- GeSi3O8 (P321), P321 order with 12% unlike pairs: r2SCAN volume 16 Å³ per atom
- HfLiZr₂ (Pmm2, No. 25): PBE calculated band gap 0.0 eV
- GeO₆Si₂ (C2, No. 5), -0.75% uniaxial deformation along [001]: r2SCAN mean electron effective mass 0.53 electron masses
- In3AlN4 (R3m), on the lattice of In3GaN4: GFN1-xTB (tight binding) shear modulus (Hill average) 32.98 GPa, Young's modulus (Hill average) 86.96 GPa, elastic constant C11 127.0 GPa, elastic constant C12 59.57 GPa, elastic constant C13 52.83 GPa, elastic constant C33 134.4 GPa